{"formula": "InGaSe2", "case": "sheet, two layers, parallel, Se over Se", "xc": "PBE+D3(BJ)", "remark": "doubtful", "VBM depth below vacuum [eV]": 5.84}
{"formula": "Sb2Se2Te", "case": "freestanding sheet, two layers, turned 180°, Se over Se", "xc": "PBE+D3(BJ)", "remark": "doubtful", "VBM depth below vacuum [eV]": 4.51}
{"formula": "CdI2 (cadmium iodide)", "case": "freestanding sheet, two layers, parallel, I over Cd", "xc": "r2SCAN", "VBM depth below vacuum [eV]": 6.58}
{"formula": "GeBi2SeTe3", "case": "freestanding sheet", "xc": "HSE03", "remark": "doubtful", "VBM depth below vacuum [eV]": 4.97}